Simulation summary

Formula; Symmetry; Theory; Remark; Top optical phonon [cm-1]
hexagonal Co5Al; P-62m; EAM (force field); without LO-TO splitting; 342
monoclinic YIrO4; P21/c; DFT (PBEsol); without LO-TO splitting; 710
monoclinic PbCdSn2S4; Pm; rVV10; without LO-TO splitting; 266
Cd2Zn3S3Se2; Imm2; Stillinger-Weber (force field); without LO-TO splitting; 443
orthorhombic FrLi2As; Pmmn; PET-MAD-S 1.6 (machine-learned potential); without LO-TO splitting; 442
orthorhombic InGaNAs; Pmc21; DFT (PBEsol); without LO-TO splitting; 571
tetragonal PtAu5Ag4; P4/mmm; DFT (PBEsol); without LO-TO splitting; 168
tetragonal Pb8Te; I4/mmm; DFT (PBEsol); without LO-TO splitting; 75
tetragonal Mg4FeRh5; P4/mmm; DFT (PBEsol); without LO-TO splitting; 326
tetragonal Hf4NiSn; P4/mcc; SevenNet-0 (machine-learned potential); without LO-TO splitting; 256
TiCoAl; P-62m; PET-OMat-S (machine-learned potential); without LO-TO splitting; 371
CaIrFeGe2; I-4m2; PET-OMat-S (machine-learned potential); without LO-TO splitting; 272